low-density a-InGaZnO$_{4}$ model with ρ = 5.24 g·cm⁻³, Zn atom (neighbours O at 1.88, 1.92, 2.03 and 2.16 Å; nearest metal In at 3.09 Å; 3.86 Å from the defect) at an O vacancy (charge +2; the missing O was bonded to 3 In and 1 Zn; nearest metals In at 2.4 Å, In at 2.6 Å, Zn at 2.8 Å, In at 3.2 Å and Zn at 3.3 Å) / DFT (r2SCAN) (remark: not checked against measurements; a learned potential made the glass; includes a lasting rearrangement of the glass; without the cell's charged background, about 0.2 eV higher per unit of positive charge; with the core hole its sign may differ) / initial-state chemical shift of the Zn 1s binding energy from its mean in the defect-free film -0.74 eV / change in the atom's initial-state Zn 1s binding energy on introducing the defect -0.49 eV